Formula & Space group & System & Method & Surface energy per unit area [J/m²] \\
\hline
GaBP2 & P3m1 & (11-20) facet, t_film = 8.7 Å & PBEsol & 0.49 \\